SrCa3Cu4 (space group P3m1) | r2SCAN | bulk modulus 30 GPa